Calculated properties

[r2SCAN on HSE06 geometries] rutile SnO₂ (P4₂/mnm), Sb-on-Sn substitution neighboring an In-on-Sn substitution (Sb_Sn–In_Sn), charge +1, spin 1/2, about Cs symmetry, nucleus: Sn with 6 O at 1.99 to 2.15 Å, 2.15 Å from the atom with the most spin (remark: the isotropic part lacks core polarization): ¹¹⁹Sn isotropic hyperfine parameter = 130 MHz, anisotropic ¹¹⁹Sn hyperfine coupling constant b (A∥ = a + 2b) = 4.10 MHz